Calculated properties

Within r2SCAN+rVV10, rhombohedral lithium strontium calcium bromide (Li$_{2}$SrCaBr$_{6}$) (space group R3, #146) is found to have a distance to the next valence band of 0.01 eV.

Within DFT (r2SCAN), orthorhombic strontium cadmium oxide (Sr$_{3}$CdO$_{4}$) (space group Cmmm, #65) is found to have a distance to the next valence band of 0.00 eV.

C2H12Cl4N6Zn (space group P-1) was studied in r2SCAN+rVV10, where its distance to the next valence band equals 0.00 eV.

orthorhombic sodium silver lead chloride (NaAgPbCl$_{4}$) (space group Imma, #74) was studied in r2SCAN+rVV10, where its distance to the next valence band equals 0.14 eV.

Within DFT (r2SCAN), monoclinic sodium copper zirconium sulfide (Na$_{2}$Cu$_{2}$Zr$_{3}$S$_{8}$) (space group C2/m, #12) is found to have a distance to the next valence band of 0.27 eV.

6H-perovskite CaBa$_{3}$Sb$_{2}$O$_{9}$ was studied in DFT (r2SCAN), where its distance to the next valence band equals 0.00 eV.

orthorhombic barium metaniobate (space group Pbam, #55) was studied in DFT (r2SCAN), where its distance to the next valence band equals 0.00 eV.

monoclinic Ti$_{2}$P$_{2}$O$_{12}$S (space group Cc, #9) was studied in DFT (r2SCAN), where its distance to the next valence band equals 0.05 eV.

Within r2SCAN+rVV10, PaPdTlS₃ (space group Cmcm, no. 63) is found to have a distance to the next valence band of 0.06 eV.

tetragonal CaHfAs$_{2}$O$_{8}$ (space group I-4m2, #119) was studied in DFT (r2SCAN), where its distance to the next valence band equals 0.07 eV.

Ac2GeI2 (space group R-3m) was studied in r2SCAN+rVV10, where its distance to the next valence band equals 0.00 eV.

triclinic C$_{17}$H$_{14}$ClNO$_{5}$ (space group P-1, #2) was studied in r2SCAN+rVV10, where its distance to the next valence band equals 0.12 eV.

Within r2SCAN+rVV10, rhombohedral francium lutetium selenide (FrLuSe$_{2}$) (space group R-3m, #166) is found to have a distance to the next valence band of 0.00 eV.

Within r2SCAN+rVV10, RbSrSbS4 (space group P21/m) is found to have a distance to the next valence band of 0.01 eV.

Within r2SCAN+rVV10, monoclinic C$_{12}$H$_{19}$NO$_{2}$ (space group Cc, #9) is found to have a distance to the next valence band of 0.07 eV.

CdGaF5·7H2O (space group P-1) was studied in r2SCAN+rVV10, where its distance to the next valence band equals 0.01 eV.